Computed values

Compound	Case	Method	Remark	Result
hydroxylated m-HfO₂(1̄11) surface (OH coverage: 2.3 nm⁻² terminal, 2.3 nm⁻² bridging)	band of the skeletal bend at Si bonded to two C, N and O (2 modes per cell) at the reacting site after the step O-H* + SiMe2(NMe2)2 → O-SiMe2(NMe2)* + HNMe2, 1.3 nm² supercell	r²SCAN+rVV10	such values missed their lab check in r2SCAN+rVV10; the product may have lower forms; less sure, as it couples to atoms that were held	lowest harmonic normal-mode frequency within the band 359 cm-1; ω_harm (highest mode of the band) 379 cm-1
AlN(0001), with OH on three in four of the top Al atoms and H2O on the rest	band of the Al-O stretch of OH bonded to Al (mixed with the motion of the slab's own bonds; the lower in wavenumber of 2 such; 8 modes per cell), 1.0 nm² cell	r²SCAN+rVV10	the slab has an unscreened polarization field; noisy force constants	lowest harmonic normal-mode frequency within the band 692 cm-1; ω_harm (highest mode of the band) 739 cm-1
clean Ru(0001)	band of the antisymmetric deformation of CH3 bonded to three Ru (6 modes per cell) at the reacting site after the step AlMe2* → AlMe* + Me* (earlier: AlMe3 monomer dissociates at its bond to Me), 1.0 nm² supercell	r²SCAN+rVV10	such values missed their lab check in r2SCAN+rVV10; one Me had left the Al atom beforehand, which the equation doesn't show; the product may have lower forms	lowest harmonic normal-mode frequency within the band 1309 cm-1; ω_harm (highest mode of the band) 1333 cm-1
(101) surface of α-cristobalite SiO₂ with 4.9 Q³ silanols/nm²	band of the Hf-N stretch of N bonded to two C and Hf (mixed with the skeletal bend at N bonded to two C and Hf; rock of CH3 bonded to N; 2 modes per cell) at the reacting site after the step Ge-O-H* + Hf(NMe2)4 → Ge-O-Hf(NMe2)3* + HNMe2 (earlier: GeCl4 binds at O-H and loses Cl as HCl, then H2O replaces the grafted group's Cl with OH, releasing HCl (three times)), 1.6 nm² supercell	r²SCAN+rVV10	such values missed their lab check in r2SCAN+rVV10; the product may have lower forms	lowest harmonic normal-mode frequency within the band 513 cm-1; ω_harm (highest mode of the band) 532 cm-1; harmonic wavenumber ν̃ probed by a surface-normal electric field 518 cm-1; harmonic wavenumber for an electric field parallel to the surface 526 cm-1
amorphous InGaZnO₄ surface model (OH coverage = 6.9 nm⁻²)	band of the Ga-O stretch of OH bonded to Ga (mixed with the bend of OH bonded to two Zn; the lower in wavenumber of 2 such; 2 modes per cell) at the reacting site before the step O-H* + HfCl4 → O-HfCl3* + HCl, 1.2 nm² supercell	r²SCAN+rVV10	such values missed their lab check in r2SCAN+rVV10; one small patch, and a learned potential made the glass	lowest harmonic normal-mode frequency within the band 616 cm-1; ω_harm (highest mode of the band) 635 cm-1; harmonic wavenumber ν̃ probed by a surface-normal electric field 623 cm-1; harmonic wavenumber for an electric field parallel to the surface 616 cm-1
Ge(111), with one H on each top Ge atom	band of the bend of GeH bonded to three Ge (8 modes per cell) at the reacting site after the step Ge-H* + Hf(NMe2)4 → Ge-Hf(NMe2)3* + HNMe2, 1.2 nm² cell	r²SCAN+rVV10	the product may have lower forms	lowest harmonic normal-mode frequency within the band 560 cm-1; ω_harm (highest mode of the band) 599 cm-1
Si(100)-(2×1), with one H on each dimer atom	band of the antisymmetric C-H stretch of CH3 bonded to C (2 modes per cell) at the reacting site after the step Si-H* + Ru(EtCp)(dmpd) → Si-Ru(EtCp)* + Hdmpd (dmpd = 2,4-dimethylpentadienyl), 1.2 nm² cell	r²SCAN+rVV10	the product may have lower forms	lowest harmonic normal-mode frequency within the band 3087 cm-1; ω_harm (highest mode of the band) 3100 cm-1; harmonic wavenumber ν̃ probed by a surface-normal electric field 3088 cm-1; harmonic wavenumber for an electric field parallel to the surface 3096 cm-1
bare Al(111)	band of the antisymmetric deformation of CH3 bonded to N (4 modes per cell) at the reacting site after the step SiMe3* → SiMe2* + Me* (earlier: SiMe3(NMe2) dissociates at its bond to NMe2), 1.1 nm² cell	r²SCAN+rVV10	such values missed their lab check in r2SCAN+rVV10; the product may have lower forms	lowest harmonic normal-mode frequency within the band 1453 cm-1; ω_harm (highest mode of the band) 1487 cm-1
hexagonal La₂O₃(0001) hydroxylated to 10.0 OH groups per nm²	band of the bend of OH bonded to three La (mixed with the antisymmetric La-O stretch of OH bonded to three La; the 6th highest in wavenumber of 6 such; 6 modes per cell), 1.2 nm² supercell	r²SCAN+rVV10	such values missed their lab check in r2SCAN+rVV10; one of several forms of this termination	lowest harmonic normal-mode frequency within the band 376 cm-1; ω_harm (highest mode of the band) 440 cm-1; harmonic wavenumber ν̃ probed by a surface-normal electric field 421 cm-1; harmonic wavenumber for an electric field parallel to the surface 404 cm-1
NH₂/NH-terminated β-Si₃N₄(0001) (6.0 NH₂ nm⁻², 6.0 NH nm⁻²)	band of the wag of CH2 bonded to C and N (mixed with the umbrella of CH3 bonded to C; 2 modes per cell) at the reacting site before the step N-Hf(NH2)(NEtMe)2* + NH3 → N-Hf(NH2)2(NEtMe)* + HNEtMe (earlier: Hf(NEtMe)4 binds at N-H and loses NEtMe as HNEtMe, then NH3 replaces the grafted group's NEtMe with NH2, releasing HNEtMe), 1.5 nm² supercell	r²SCAN+rVV10	such values missed their lab check in r2SCAN+rVV10	lowest harmonic normal-mode frequency within the band 1364 cm-1; ω_harm (highest mode of the band) 1388 cm-1
clean Ir(111)	band of the antisymmetric deformation of CH3 bonded to C (2 modes per cell) at the reacting site before the step Et* + H* → C2H6 (earlier: C2H6 dissociates at a bond to H), 1.0 nm² supercell	r²SCAN+rVV10	such values missed their lab check in r2SCAN+rVV10	lowest harmonic normal-mode frequency within the band 1435 cm-1; ω_harm (highest mode of the band) 1452 cm-1
clean Rh(111)	band of the symmetric Rh-O stretch of O bonded to three Rh (2 modes per cell) at the reacting site after the step O2 → O* + O* (O2 dissociates at its O-O bond), 1.0 nm² supercell	r²SCAN+rVV10	such values missed their lab check in r2SCAN+rVV10; the product may have lower forms	lowest harmonic normal-mode frequency within the band 532 cm-1; ω_harm (highest mode of the band) 545 cm-1
chlorinated α-Al2O3(0001), with 5.1 terminal Cl and 5.1 bridging OH per nm²	band of the bend of OH bonded to three Al (mixed with the antisymmetric Al-O stretch of OH bonded to three Al; the lower in wavenumber of 2 such; 7 modes per cell), 1.4 nm² supercell	r²SCAN+rVV10	such values missed their lab check in r2SCAN+rVV10; less sure, as it couples to atoms that were held	lowest harmonic normal-mode frequency within the band 687 cm-1; ω_harm (highest mode of the band) 725 cm-1